Computed values

Within r²SCAN with HSE06 band edges, a Na monovacancy in NaBa3TaO6 (No. 167) (under the most favorable growth conditions for the defect) (remark: further charges may be stable) is found to have a formation energy with Fermi level at valence band top (charge +1) of 0.91 eV, a formation energy with Fermi level at valence band top (charge 0) of 1.32 eV and a formation energy with Fermi level at valence band top (charge -1) of 2.25 eV.